| Formula | Case | Method | Remark | Forward intrinsic coercive field (maximum-slope estimate from the switching path) [MV/cm] | Backward-switching intrinsic E$_c$, from the steepest gradient of the energy–polarization path [MV/cm] |
|---|---|---|---|---|---|
| wurtzite-structure Al$_{0.83}$Sc$_{0.17}$N with 2.08% of its cation sites occupied by In | stress-free, one quasi-random Al39Sc8InN48 cell, uniform polarization reversal through the layered hexagonal structure | DFT-LDA | the same calculation in r2SCAN+rVV10 missed its lab check; real films switch at far lower fields | 18.1 | 18.3 |